Simulation summary

| Formula | Symmetry | Theory | Computed energy gap [eV] |
|---|---|---|---|
| NiUSe<sub>3</sub> | Pnma, No. 62 | HSE06 | 0.7 |
| NaAcBe<sub>2</sub>H<sub>8</sub> | P-3, No. 147 | r²SCAN | 4.4 |
| LiLuCu2F8 | I422 | r2SCAN+U | 3.7 |
| Cs<sub>6</sub>HCl<sub>2</sub>F<sub>3</sub> | C2/m, No. 12 | HSE06 | 4.5 |
| Ca<sub>2</sub>CrTa<sub>2</sub>O<sub>8</sub> | P-1, No. 2 | HSE06 | 3.5 |
| CaAl2Sn2 | P-3m1 | HSE06 | 0.0 |
| Rb<sub>3</sub>Li<sub>2</sub>GaMo<sub>4</sub>O<sub>16</sub> | I-42d, No. 122 | HSE06 | 5.6 |
| BaCaBiBr | R-3m, No. 166 | HSE06 | 2.5 |
| ScMgPt<sub>2</sub> | P4/mmm, No. 123 | r²SCAN | 0.0 |
| KGaZrCl<sub>6</sub> | P4<sub>2</sub>nm, No. 102 | HSE06 | 3.6 |
| tetragonal bilayer Ruddlesden–Popper La<sub>3</sub>Ni<sub>2</sub>O<sub>7</sub> | - | HSE06 | 0.0 |
| rhombohedral Ca3SiO5 | R3m | GW (G0W0@r2SCAN) | 6.2 |
| CsTlIn<sub>2</sub>Br<sub>8</sub> | I-4, No. 82 | r2SCAN+rVV10 | 3.5 |
| orthorhombic La<sub>2</sub>TiO<sub>5</sub> | - | GW (G0W0@r2SCAN) | 5.7 |
| Ba2Pd4Sb3P | P-4m2 | HSE06 | 0.0 |
| Hf<sub>2</sub>V<sub>3</sub>Fe | R-3m, No. 166 | r²SCAN | 0.0 |
| Sc<sub>5</sub>Rh<sub>6</sub>In | Immm, No. 71 | r²SCAN | 0.0 |
| Na<sub>4</sub>LaAc<sub>3</sub>Te<sub>8</sub> | R-3m, No. 166 | r2SCAN+rVV10 | 1.9 |
| BiAlO3 | C2/c | HSE06 | 3.4 |
| FeV<sub>2</sub>O<sub>6</sub> | P2<sub>1</sub>/c, No. 14 | HSE06 | 2.2 |
| ThNp<sub>3</sub>S<sub>4</sub> | Cmmm, No. 65 | HSE06 | 0.0 |
| AgTiVO<sub>5</sub> | C2/c, No. 15 | HSE06 | 2.8 |
| InPSe3S | P1 | HSE06 | 2.5 |
| LuPdZn | P-62m, No. 189 | r²SCAN | 0.0 |